* Cu3AsSe4 (I-42m), dilute Au solute: r2SCAN (remark: it replaces As; with a chemical potential of -0.28 eV for the replaced atom) enthalpy of dissolution of the solute from its elemental form 0.23 eV